Simulation summary

With rev-vdW-DF2, we obtain for the reaction hfac* → CHC(CF3)O* + CF3CO* on Rh(211) (hfac: hexafluoroacetylacetonate) a d(C–C) at the saddle point for the bond being cleaved of 1.90 Å, a transition-state imaginary-mode wavenumber with immobile slab atoms, sign dropped of 390 1/cm, a net charge on the adsorbate at the saddle point (Bader partitioning) of -0.95 e and a change in forward activation energy on including zero-point energy of -0.07 eV. With rev-vdW-DF2, we obtain for the reaction CCHC(C)CHCHCC* → CCHCHC(C)CHC* + C* on Ru(0001) a d(C–C) at the saddle point for the bond being cleaved of 1.99 Å, a transition-state imaginary-mode wavenumber with immobile slab atoms, sign dropped of 399 1/cm, a net charge on the adsorbate at the saddle point (Bader partitioning) of -1.77 e and a change in forward activation energy on including zero-point energy of -0.05 eV. With rev-vdW-DF2, we obtain for decomposition of adsorbed CC(O)O to adsorbed CO₂ and adsorbed atomic carbon on the Ir(211) surface a d(C–C) at the saddle point for the bond being cleaved of 2.14 Å, a transition-state imaginary-mode wavenumber with immobile slab atoms, sign dropped of 440 1/cm, a net charge on the adsorbate at the saddle point (Bader partitioning) of -0.73 e and a change in forward activation energy on including zero-point energy of -0.08 eV. Calculations on cyclo[CCHCHCHCHCH](ads) → CHCHCHCHCCH(ads) on Mo(111) with rev-vdW-DF2 yield a d(C–C) at the saddle point for the bond being cleaved of 2.07 Å, a transition-state imaginary-mode wavenumber with immobile slab atoms, sign dropped of 407 1/cm, a net charge on the adsorbate at the saddle point (Bader partitioning) of -1.85 e and a change in forward activation energy on including zero-point energy of -0.07 eV. Calculations on the reaction C2* → 2 C* on Al-terminated θ-CuAl2(001) with rev-vdW-DF2 (remark: the saddle has no imaginary mode on a rigid slab) yield a d(C–C) at the saddle point for the bond being cleaved of 2.27 Å, a net charge on the adsorbate at the saddle point (Bader partitioning) of -4.13 e and a change in forward activation energy on including zero-point energy of -0.07 eV.